Computed values

According to SG4, a neutral V vacancy (site 1 of 5) in V12MnAl3 [Pmmm] (32-atom cell) has an electronic DOS in a window of about ±0.4 eV centered on the Fermi energy of 1.231 states/eV per atom. According to r2SCAN+SOC, a Pt atom occupying a Cu lattice site (site 4 of 4) in Ag₃Cu₂ [No. 99] (1 in 16) has an electronic DOS in a window of about ±0.4 eV centered on the Fermi energy of 0.277 states/eV per atom. According to DFT (LDA), Rh substituting for Co (16-fold site) in HfCo5 [F-43m] (1 in 20) has an electronic DOS in a window of about ±0.4 eV centered on the Fermi energy of 1.360 states/eV per atom, a DOS spin polarization near E_F of -65.57 %, a net spin magnetisation per cell of 25.9 μ_B and a maximum local spin moment of 1.671 μ_B. At the DFT-HSE06 level, Sc₄MoAl₃ [No. 139] shows an electronic DOS in a window of about ±0.4 eV centered on the Fermi energy of 0.402 states/eV per atom. At the HSE12s level, a Sn atom occupying an Al lattice site (site 1 of 4) in NiCu₅Al₄ [No. 156] (25% Sn) (remark: doubtful: the cells may be in different spin or electronic states, so their differences needn't come from the stated change) shows an electronic DOS in a window of about ±0.4 eV centered on the Fermi energy of 0.279 states/eV per atom. According to HSE03, a neutral Se vacancy (next to 2 Pd and 1 Sn) in Pd2SnTe3Se3 [Cm] (27-atom cell) has an electronic DOS in a window of about ±0.4 eV centered on the Fermi energy of 0.389 states/eV per atom. According to SOGGA, Pt₃Ni₄ [No. 166] has an electronic DOS in a window of about ±0.4 eV centered on the Fermi energy of 1.508 states/eV per atom, a DOS spin polarization near E_F of -46.44 % and a maximum local spin moment of 0.688 μ_B. At the DFT-r2SCAN level, Y₂PdGa [No. 11] shows an electronic DOS in a window of about ±0.4 eV centered on the Fermi energy of 0.624 states/eV per atom. At the DFT-HSE06 level, MgYAgCu [No. 216] shows an electronic DOS in a window of about ±0.4 eV centered on the Fermi energy of 0.583 states/eV per atom. According to DFT-PBEsol, a neutral Cu-on-Ag antisite (next to 9 Ag and 3 Cu) in Ag₈Cu [No. 162] (27-atom cell) (remark: doubtful) has an electronic DOS in a window of about ±0.4 eV centered on the Fermi energy of 0.291 states/eV per atom. According to DFT-PBEsol, a Bi atom occupying a Si lattice site (site 2 of 2) in Mg₃FeAl₉Si₅ [No. 157] (1 in 15) has an electronic DOS in a window of about ±0.4 eV centered on the Fermi energy of 0.271 states/eV per atom. At the DFT (LDA) level, α-titanium shows an electronic DOS in a window of about ±0.4 eV centered on the Fermi energy of 1.412 states/eV per atom.